{"formula": "β-gallium sesquioxide", "sg": "C2/m", "case": "Be substitutional on Ga, -1 charge state, 4-fold coordinated Ga site, Cs symmetry", "xc": "r²SCAN", "average Be–O bond length over 3 bonds to the defect Be [Å]": 1.659, "total spin moment m_spin [μ_B]": 0}